Q: What does RPBE//r2SCAN+rVV10 give for the reaction Zr(NH2)* + 3 F* → Zr vacancy + ZrF3(NH2)(g) at a top Zr atom (originally bonded to 6 F; already out on the surface, 6.4 Å from its lattice site) on fluorinated monoclinic ZrO2(-111), with 18.0 F per nm² (in a rebuilt form of the surface, 1.33 nm² cell) (remark: not checked against measurements; includes a rearrangement of the surface; the surface has many rebuilt forms, and lower ones may exist; the surface is metastable, as it has a lower form)?
A: The E_des(etch product) is -0.79 eV.

Task: estimate the HSE06-D3(BJ)//r2SCAN+rVV10 result for the reaction Al(NH2)2* + F* → Al vacancy + AlF(NH2)2(g) at a top Al atom (originally bonded to 6 F) on 6-fold site of α-AlF3(01-12) (1.92 nm² cell) (remark: not checked against measurements).
Answer: E_des(etch product) 6.21 eV

Task: estimate the rev-vdW-DF2//r2SCAN+rVV10 result for the reaction Sn(SCH3)4* → Sn vacancy + Sn(SCH3)4(g) at a top Sn atom (originally bonded to 6 F) on SnF4(001) surface (1.65 nm² cell) (remark: not checked against measurements; a state may be metastable).
Answer: E_des(etch product) 3.25 eV

Q: What does rev-vdW-DF2//r2SCAN+rVV10 give for the reaction Zr(hfac)4* → Zr vacancy + Zr(hfac)4(g) at a top Zr atom (originally bonded to 6 F) on amorphous-phase ZrF4 (1.39 nm² cell) (remark: not checked against measurements; a state may be metastable; crowded by its periodic images; one site of one small amorphous model)?
A: The E_des(etch product) is 0.88 eV.

Task: estimate the rev-vdW-DF2//r2SCAN+rVV10 result for the reaction Mg(SCH3)2* + 2 H* (on O) → Mg vacancy holding 2 H + Mg(SCH3)2(g) at a top Mg atom (originally bonded to 5 O) on bare MgO(100) (1.41 nm² cell) (remark: not checked against measurements; a state may be metastable).
Answer: E_des(etch product) 3.17 eV

Task: estimate the rev-vdW-DF2//r2SCAN+rVV10 result for the reaction Ti(NMe2)4* → Ti vacancy + Ti(NMe2)4(g) at a top Ti atom (originally bonded to 4 O and 2 F) on fluorinated anatase TiO2(101) surface bearing 10.3 F per nm² (1.16 nm² cell) (remark: not checked against measurements; a state may be metastable).
Answer: E_des(etch product) 1.74 eV

Task: estimate the ωB97M-V//r2SCAN+rVV10 result for the reaction Ga(acnac)3* → Ga vacancy + Ga(acnac)3(g) (acnac = 4-iminopent-2-en-2-olate) at a top Ga atom (originally bonded to 3 F and 2 O) on fluorinated (010)-oriented beta-phase Ga2O3, fluorine areal density 11.6×10¹⁴ cm⁻² (1.37 nm² cell) (remark: not checked against measurements; a state may be metastable; the surface is metastable, as it has a lower form).
Answer: E_des(etch product) 6.29 eV

Q: What does HSE06-D3(BJ)//r2SCAN+rVV10 give for the reaction Hf(CH3)4* → Hf vacancy + Hf(CH3)4(g) at a top Hf atom (originally bonded to 6 F) on HfF4(-111) (1.78 nm² cell) (remark: not checked against measurements)?
A: The E_des(etch product) is 1.52 eV.

Task: estimate the RPBE//r2SCAN+rVV10 result for the reaction NiCl2(py)* + 2 H* (on O) → Ni vacancy holding 2 H + NiCl2(py)(g) (py = pyridine) at a top Ni atom (originally bonded to 5 O) on bare NiO(100) (1.38 nm² cell) (remark: not checked against measurements).
Answer: E_des(etch product) 0.59 eV

Task: estimate the RPBE//r2SCAN+rVV10 result for the reaction CoH* + Cl* → CoHCl(g) at the added Co atom (originally bonded to 4 Cl) on CoCl2(10-14) with one added CoCl2 unit (1.49 nm² cell) (remark: not checked against measurements; a structure isn't fully relaxed; its electronic state is in doubt).
Answer: E_des(etch product) 1.08 eV

Task: estimate the RPBE//r2SCAN+rVV10 result for the reaction Sc(dmae)* + 2 F* → Sc vacancy + ScF2(dmae)(g) (dmae = 2-dimethylaminoethoxide) at a top Sc atom (originally bonded to 5 F) on ScF3(100), fivefold site (1.62 nm² cell) (remark: not checked against measurements; includes a rearrangement of the surface; the vacancy's form may be peculiar to r2SCAN+rVV10).
Answer: E_des(etch product) 4.06 eV

Q: What does r2SCAN+rVV10 give for the reaction Ga(acnac)3* → Ga vacancy + Ga(acnac)3(g) (acnac = 4-iminopent-2-en-2-olate) at a top Ga atom (originally bonded to 5 F) on GaF3(01-12) at its fivefold site (2.01 nm² cell) (remark: not checked against measurements; a state may be metastable)?
A: The E_des(etch product) is 4.47 eV.

Task: estimate the ωB97M-V//r2SCAN+rVV10 result for the reaction Mn(CNCH3)* + 2 Cl* → Mn vacancy + MnCl2(CNCH3)(g) at a top Mn atom (originally bonded to 5 Cl) on MnCl2(10-14) surface (1.58 nm² cell) (remark: not checked against measurements).
Answer: E_des(etch product) 3.01 eV

Q: What does HSE06-D3(BJ)//r2SCAN+rVV10 give for the reaction PdI* + Cl* → Pd vacancy + PdClI(g) at a top Pd atom (originally bonded to 4 Cl) on α-PdCl2(110) slab (1.55 nm² cell) (remark: not checked against measurements; another spin state is close in energy)?
A: The E_des(etch product) is 5.78 eV.

Q: What does ωB97M-V//r2SCAN+rVV10 give for the reaction La(N2H4)2* + 3 Cl* → La vacancy + LaCl3(N2H4)2(g) at a top La atom (originally bonded to 8 Cl) on LaCl3(10-10) (1.96 nm² cell) (remark: not checked against measurements; a state may be metastable)?
A: The E_des(etch product) is 4.87 eV.